formula  symmetry  case  method  remark  surface energy σ [J/m²]  experimental value
BeCdSn2P4 (100)  I-4  14.2 Å thin film  GGA-PBE  -  0.85  -
Y2ScGaN4 (11-20)  R3m  6.6 Å thin film  GGA-PBE  doubtful: it includes the strain energy of another functional's geometry  1.66  -
CuCrSe2  R3m  (11-20) surface, 5.5 Å film  DFT-LDA  -  0.72  -
MnP-type NiGe (010)  -  8.6 Å thin film  DFT-LDA  doubtful: it includes the strain energy of another functional's geometry  1.98  -
CdZn4SSe4  Imm2  (100) surface, 4.0 Å film  RPBE  doubtful: it includes the strain energy of another functional's geometry  0.21  -
Ni2PAsS2 (001)  P2_1  5.6 Å thin film  GGA-PBE  -  0.47  -
SnCdTe2 (11-20)  R-3m  8.6 Å thin film  GGA-PBE  doubtful: it includes the strain energy of another functional's geometry  0.14  -
HfZrO4  P21  (001) surface, 15.9 Å film  GGA-PBEsol  doubtful: it includes the strain energy of another functional's geometry  2.66  -
bcc In (111)  -  4.3 Å thin film  r²SCAN  -  0.46  In (I4/mmm): mean surface energy = 0.63 J/m² (generally measured just below melting point)
TiTaC (110)  Imma  6.5 Å thin film  GGA-PBE  doubtful: it includes the strain energy of another functional's geometry  2.15  -
B2 CoAl (110)  Pm-3m  14.1 Å thin film  PET-OMat-S (machine-learned potential)  -  2.08  -
wurtzite AlAs  P63mc  (10-10) surface, 3.5 Å film  PET-OMAD-S (machine-learned potential)  -  0.64  -
α-CuInSe2 (110)  -  6.1 Å thin film  DFT-LDA  -  0.53  -
IrCoAl2  Fm-3m  (110) surface, 8.3 Å film  RPBE  doubtful: it includes the strain energy of another functional's geometry  1.77  -
CsCl-type RuSi (110)  Pm-3m  4.1 Å thin film  GGA-PBEsol  -  2.13  -
theta-Al2Cu  I4/mcm  (101) surface, 9.4 Å film  MACE-MPA-0 (machine-learned potential)  -  1.04  -